Calculated properties

Calculations on an O atom (bonded to 3 Ga; 3.91 Å from the defect) at an O vacancy (charge +2; the missing O was bonded to 1 In and 2 Ga; nearest metals Ga at 2.2 Å, Ga at 2.4 Å, Ga at 2.8 Å, Ga at 2.8 Å and In at 2.9 Å) in amorphous In-Ga oxide (In:Ga = 1:5) with LAK on r2SCAN geometries (remark: such values missed their lab check; a learned potential made the glass; the sign means little, as η is near 1) yield a ¹⁷O NMR quadrupolar coupling parameter C_Q of 4.44 MHz.